According to r2SCAN+U, monoclinic CeYCl3 in C2/m, No. 12 has a formation enthalpy of -2.2 eV per atom. According to r2SCAN+rVV10 shifted to the HSE06 gap, triclinic C30H22Cl6N6Pd in P-1, No. 2 has a refractive index for 589 nm light polarised at an angle of 13° to the a-axis of 1.78, a n (λ = 589 nm, E at 35° to b) of 2.09 and a refractive index (589 nm, nearly ⊥ ab plane) of 2.83. At the r2SCAN with spin–orbit coupling level, tetragonal HgGaAlS4 in I-4, No. 82 shows an energy separation between the VBM and the split-off band of 0.051 eV, a spin-orbit-induced spin splitting in the valence band of 0.00 meV, a valence-band spin-splitting constant of 0.10 eV Å and a spin splitting Δ_CB of 0.00 meV. At the r2SCAN level, monoclinic Rh3IrSn4 in Pm, No. 6 shows a 5p orbital population per Sn atom (occupied states) of 2.4 and a centre of gravity of the occupied Sn 5p states with respect to the Fermi energy of -3.39 eV. According to r2SCAN+rVV10 shifted to the HSE06 gap, rhombohedral Cs4YNp3S8 in R-3m, No. 166 has a long-wavelength limit of the optical refractive index n_∞ of 2.37, an optical dielectric constant of 5.61, a real part of the complex refractive index at 589 nm of 2.51, a long-wavelength Δn of 0.321, a birefringence (λ = 589 nm) of 0.361 and an optical absorption edge at 1 μm⁻¹ (direct transitions only) of 1.38 eV. At the r2SCAN level, tetragonal Ti4PdSi in P4/mcc, No. 124 shows a lightness (L*) of 77, a CIE 1976 a* coordinate of 4, a b* of 1 and a CIE 1976 a,b chroma of 4. According to r2SCAN, orthorhombic RhPdB in Fdd2, No. 43 has a lightness (L*) of 76, a CIE 1976 a* coordinate of -1, a b* of 2 and a CIE 1976 a,b chroma of 2. At the r2SCAN level, Rh2Pt8Sn in C2/m shows an average volume per atom of 15 Å³/atom. According to r2SCAN, YRhAl in P-62m has a bare intraband plasma frequency ħω_p of 3.52 eV, a lowest of the three principal unscreened plasma energies of 2.88 eV, a lowest bulk plasmon energy of 15.15 eV, a solar absorptivity of the opaque material of 40 %, a T_lum (film thickness 10 nm) of 28 % and a hyperbolic bandwidth of 0.00 eV. At the r2SCAN+rVV10 level, Ba2HfSe2S2 in I4/mmm shows an incompressibility of 60 GPa. According to r2SCAN, orthorhombic V12ZnAl3 in Pmmm, No. 47 has a ρλ along the worst axis of 16.0 ×10⁻¹⁶ Ω m² and a spin polarization of the current of -17 %. According to r2SCAN, LaCuZnAl2 in Imm2 has a hyperbolic bandwidth of 0.00 eV and a mean imaginary dielectric constant ε₂ due to interband transitions at wavelengths of 800 to 2500 nm of 30.